Simulation summary

Formula  Case  Method  Remark  Result
unpassivated Ru(0001) surface  reaction RuO4 → RuO3* + O* (dissociative adsorption), 1.01 nm² cell  RPBE//r2SCAN+rVV10  not checked against measurements; a further reaction gives a lower product  reaction energy relative to the separated reactants -3.31 eV
vacuum-separated HfO2 (111) slab containing 5 cation planes and constructed from the non-centrosymmetric orthorhombic structure (space group Pca2_1)  polar axis c, with 2 H2O taken up on each face and 1 × (H⁺ taken off on the positive face and H⁺ added on the negative face) per 45 Å² cell  r2SCAN+rVV10  not checked against measurements  average nearest-neighbour bond length in cation plane 1 starting from the polarisation's positive face 2.151 Å; average nearest-neighbour bond length in cation plane 2 starting from the polarisation's positive face 2.133 Å; average nearest-neighbour bond length in cation plane 3 starting from the polarisation's positive face 2.131 Å; average nearest-neighbour bond length in cation plane 4 starting from the polarisation's positive face 2.131 Å; average nearest-neighbour bond length in cation plane 5 starting from the polarisation's positive face 2.127 Å
amorphous phase of InGaZnO4 (270 K/ps quench)  O atom (bonded to 2 In and 1 Ga; 3.16 Å from the defect) at interstitial H (charge -1; as H on metal; nearest metals Ga at 1.6 Å, Zn at 3.0 Å, In at 3.0 Å, Zn at 3.1 Å and Ga at 3.2 Å)  DFT-r2SCAN  not checked against measurements; a learned potential made the glass; usually not the lowest form at this charge; includes a lasting rearrangement of the glass; without the cell's charged background, about 0.2 eV higher per unit of positive charge; with the core hole its sign may differ  initial-state ΔBE(O 1s) vs. the O mean in the defect-free film 0.05 eV; change in the atom's initial-state O 1s binding energy on introducing the defect 0.01 eV
a-SiO2 with an OH site density of 4.1 sites/nm²  reaction [C4H9O3P]H* + Hf(NEtMe)4 → [C4H9O3P]Hf(NEtMe)3* + HNEtMe (Hf(NEtMe)4 = tetrakis(ethylmethylamido)hafnium) at a full inhibitor layer of butylphosphonic acid (bound by BuPO3H2 + OH* → PC4H10O3* + H2O; 3.4 per nm²), 1.45 nm² cell, gas at 10 Pa  transition-state theory on optB88-vdW//r2SCAN+rVV10  not checked against measurements; from a constrained structure, not a true saddle; one patch of a glass that a learned potential made; the slab has a lower form; the top may be a constrained point on the way into the layer; with estimated vibrations  Arrhenius activation energy of the reaction from the adsorbed state at 250 °C 0.79 eV; log k (base 10, k in s⁻¹) for the surface reaction from the adsorbed state at 250 °C 1.5; log10 γ (γ = reaction probability per collision) at 250 °C -6.8
hydroxylated monoclinic ZrO2(-111), with 4.5 bridging OH per nm²  inhibitor layer of butanal (bound by butanal + H* → C4H9O*), 1.33 nm² cell  optB88-vdW//r2SCAN+rVV10  r2SCAN+rVV10 missed its lab check on layers' densities and losses  ΔE per molecule added, θ = 0 → 0.8 nm⁻² -1.41 eV; ΔE per molecule added, θ = 0.8 → 1.5 nm⁻² -1.44 eV; ΔE per molecule added, θ = 1.5 → 2.3 nm⁻² -1.44 eV; ΔE per molecule added, θ = 2.3 → 3 nm⁻² -1.35 eV; ΔE per molecule added, θ = 3 → 3.8 nm⁻² -0.64 eV
ionizing electron–Au(PF3) collision yielding PF3⁺ + Au + 2e in the gas phase  -  CCSD(T)//ωB97X-D3(BJ)  not checked against measurements  thermochemical threshold at 0 K 12.09 eV
p(2×1)-O/Mo(110) (0.5 ML, threefold hollow)  C atom (bonded to 3 H and Al; one of 2 alike) of intact adsorbed AlMe3, coverage 0.89 per nm²  RPBE ΔSCF on r2SCAN+rVV10 geometries  its lab check passed, but had no case like this; at best metastable, as a reacted form is lower  C 1s core-level binding energy relative to EF (calibrated against one experimental peak) 283.16 eV
Si(100)-(2×1) slab fully H-capped at the dimers, one H per dimer atom  etch step F2(g) → F (on a further Si and a further Si) + F (on the site's own Si), with the surface's Si-Si parted (the first reaction of F2 near the Si-Ge dimer bond of (*Ge)2(*GeH)SiH; Ge in place of three of the site's Si neighbours), 1.18 nm² cell  r2SCAN+rVV10  not checked against measurements  reaction energy from the separated reactants to the product -6.14 eV